Calculated properties

According to transition-state theory on optB88-vdW//r²SCAN+rVV10, the reaction O-H* + Hf(MeCp)2Me(OMe) → O-Hf(MeCp)2(OMe)* + CH4 (Hf(MeCp)2Me(OMe) = methoxo(methyl)bis(methylcyclopentadienyl)hafnium) at a full inhibitor layer of butylphosphonic acid (bound by BuPO3H2 + OH* → PC4H10O3* + H2O; 3.4 per nm²), less one molecule per cell, on OH-terminated amorphous SiO₂ (4.1 OH nm⁻²) (1.45 nm² surface unit cell, gas-phase pressure of 10 Pa) (remark: not checked against measurements; a spectator ligand has slipped on or left its metal; one patch of a glass that a learned potential made; the slab has a lower form; with estimated vibrations) has a log10[k(250 °C)/s⁻¹] for the adsorbed precursor state reacting of -0.5.
According to transition-state theory on HSE06-D3(BJ)//r²SCAN+rVV10, the reaction [C2H3O2]* + MoCl5 → Cl* + [C2H3O2]MoCl4 at a full inhibitor layer of acetic acid (bound by AcOH + NH2* → C2H3O2* + NH3; 4.3 per nm²), less one molecule per cell, on a-Si₃N₄ with an areal density of 4.3 per nm² for NH₂ and 4.3 per nm² for NH (1.16 nm² surface unit cell, gas-phase pressure of 10 Pa) (remark: not checked against measurements; its edge-sharing tetrahedra may be unusually reactive; one patch of a glass that a learned potential made; the slab has a lower form; with estimated vibrations) has a log10[k(400 °C)/s⁻¹] for the adsorbed precursor state reacting of -4.5.